With DFT-r2SCAN, we obtain for Na diffusing by the vacancy mechanism in rhodium silicide in Pnma (substitutional on the Si site, paired with a Si vacancy, b < a < c setting) (remark: not checked against measurements; activation energies built on it missed their lab check) a migration barrier (along [010]) of 1.20 eV, a upper bound on the migration barrier (in all three dimensions) of 2.04 eV and a top of the highest hop in which the guest moves (above the lowest guest-vacancy pair) of 0.39 eV. With rev-vdW-DF2//r2SCAN+rVV10, we obtain for the reaction N-AlCl2* + NH3 + NH3 → N-AlCl(NH2)* + NH3·HCl (co-reactant's ligand exchange; following N-H* + AlCl3 → N-AlCl2* + HCl; the grafted Al is bonded to one N and two NH2 of the surface) on (10-10)-oriented AlN functionalized with a single NH2 at every surface Al site and a single H at every surface N site (0.93 nm² surface cell) (remark: not checked against measurements) a co-adsorption energy of both molecules before reaction (negative if bound) of -0.85 eV. Calculations on Mn_Al at the Σ5(210)[001] STGB in RuAl (CsCl structure) (solute concentration per unit boundary area: 0.84 nm⁻²) with LDA + Landauer transport (remark: the same calculation in r2SCAN missed its lab check on pure metals' clean boundaries; what a magnetic solute adds depends strongly on the functional; may not be converged) yield a specific resistance of one spin channel alone (spin up) of 3.54 fΩ m² and a specific resistance of one spin channel alone (spin down) of 3.49 fΩ m². With optB88-vdW on rev-vdW-DF2 geometries, we obtain for an ordered monolayer of the phosphonic acid C12H24F3O3P (R-PO(OH)2 → RPO3H* + ½ H2, R = 12,12,12-trifluorododecyl) on pristine Al(111) (remark: not checked against measurements; a thicker slab binds a little more weakly; a small difference, which magnifies errors) a reaction energy per added molecule (on going from 3.63 to 4.15 per nm², negative if favourable) of -3.9 eV and a reaction energy per added molecule (on going from 4.15 to 4.84 per nm², negative if favourable) of -3.6 eV.